formula; case; method; remark; oxygen-17 quadrupolar coupling C_Q [MHz]
amorphous InGaZnO₄ generated with a cooling rate of 3 K/ps; "O atom (bonded to 1 In, 1 Ga and 2 Zn; 3.71 Å from the defect) at an O vacancy holding one H (charge -1; as H on metal; the missing O was bonded to 1 In, 1 Ga and 2 Zn; nearest metals Zn at 1.6 Å, Zn at 1.9 Å, Ga at 2.2 Å, In at 2.6 Å and Ga at 3.0 Å)"; LAK on r2SCAN geometries; "such values missed their lab check; a learned potential made the glass; metals trap two of the electrons, and in HSE06 such forms are almost never as stable as charge +1"; -3.79